PBEsol on HSE06 geometries gives a vacancy–sulfur defect pair (V_C–S_C) in 4H-carborundum in P63mc, no. 186 (4H polytype, charge +1, spin 1/2, on the hexagonal site of C and the quasi-cubic site of C, about Cs symmetry, nucleus: Si with 2 C at 2.01 Å, 1 Si at 2.33 Å and 1 S at 2.44 Å, 2.66 Å from the atom with the most spin) (remark: the isotropic part lacks core polarization) an isotropic HFCC of ²⁹Si of 23.8 MHz and a ²⁹Si anisotropic HFCC A_aniso (A∥ = A_iso + 2A_aniso) of -6.72 MHz. DFT-HSE06 gives C on O's site next to interstitial Cu in alpha-quartz SiO2 in P3221 (charge +2, spin 1/2, about C1 symmetry, nucleus: Si with 3 O at 1.59 to 1.60 Å and 1 C at 1.85 Å, 1.85 Å from the atom with the most spin) (remark: may be spin-contaminated; the isotropic part lacks core polarization) an isotropic HFCC of ²⁹Si of 34.2 MHz and a ²⁹Si anisotropic HFCC A_aniso (A∥ = A_iso + 2A_aniso) of -2.50 MHz. PBEsol on HSE06 geometries gives a mercury-on-silicon substitution in zinc-blende Si0.5Ge0.5 (an ordered alloy, charge 0, spin 1, about C3v symmetry, nucleus: Si with 4 Ge at 2.36 to 2.41 Å, 2.36 Å from the atom with the most spin, mean of 3 alike) (remark: the ground state is unsure; the isotropic part lacks core polarization) an isotropic HFCC of ²⁹Si of 1.90 MHz and a ²⁹Si anisotropic HFCC A_aniso (A∥ = A_iso + 2A_aniso) of -0.57 MHz. PBEsol on HSE06 geometries gives In on Si's site next to Pt on Si's site in diamond cubic Si in Fd-3m (charge 0, spin 1/2, about Cs symmetry, nucleus: Si with 1 Pt at 2.32 Å and 3 Si at 2.34 to 2.39 Å, 4.02 Å from the atom with the most spin, mean of 2 alike) (remark: the isotropic part lacks core polarization) an isotropic HFCC of ²⁹Si of -16.6 MHz and a ²⁹Si anisotropic HFCC A_aniso (A∥ = A_iso + 2A_aniso) of -5.14 MHz.